trigonal HfTi3Si2C6 (space group No. 156) by r2SCAN+D3(BJ)-ATM => calculated width of the largest electronic gap close to E_F 1.063 eV, calculated E_LUMO − E_HOMO 1.063 eV
trigonal In8Te4Se3S (space group No. 156) by r2SCAN+D3(BJ) => calculated width of the largest electronic gap close to E_F 0.486 eV, calculated E_LUMO − E_HOMO 0.486 eV
rhombohedral scandium gallium oxide (Sc3GaO6) (space group No. 148), Ge_Ga defect (site 1 of 2), 1 in every 4 substituted by DFT-r2SCAN => calculated width of the largest electronic gap close to E_F 4.884 eV, calculated E_LUMO − E_HOMO 0.000 eV
cubic cesium tin mercury bromide (Cs2SnHgBr6) (space group No. 225), neutral V_Sn defect, 40-atom supercell by DFT (LDA) => calculated width of the largest electronic gap close to E_F 0.257 eV, calculated E_LUMO − E_HOMO 0.000 eV